DFT results

Calculations on an ordered monolayer of the carboxylic acid C12H24O2 (R-COOH → RCOO* + ½ H2, R = undecyl) on bare Al(111) (4.84 molecules per nm², 1 per cell) with rev-vdW-DF2 (remark: this kind of calculation missed its lab check; such tilts were far too large) yield a chain tilt angle from the surface normal of 34 deg. With rev-vdW-DF2, we obtain for an ordered monolayer of the sulfonic acid C12H26O3S (R-SO3H → RSO3* + H*, R = dodecyl, H* on a surface anion) on bare GaN(10-10) (3.04 molecules per nm², 1 per cell) (remark: this kind of calculation missed its lab check; such tilts were far too large) a chain tilt angle from the surface normal of 54 deg. With rev-vdW-DF2, we obtain for an ordered monolayer of the sulfonic acid C6H6O3S (R-SO3H → RSO3* + ½ H2, R = phenyl) on bare Co(0001) (3.17 molecules per nm², 1 per cell) (remark: this kind of calculation missed its lab check; such tilts were far too large) a chain tilt angle from the surface normal of 64 deg. Calculations on an ordered monolayer of the silanetriol C11H24O3Si (O-H* + R-Si(OH)3 → O-Si(OH)2R* + H2O, R = undec-10-enyl) on OH-terminated 4H-SiC(0001), one OH per outermost Si atom (Γ = 4.07 molecules nm⁻², 1/cell) with rev-vdW-DF2 (remark: this kind of calculation missed its lab check; on the hexagonally stacked one of this polytype's two terraces; such tilts were far too large; the silanes aren't cross-linked) yield a chain tilt angle from the surface normal of 42 deg.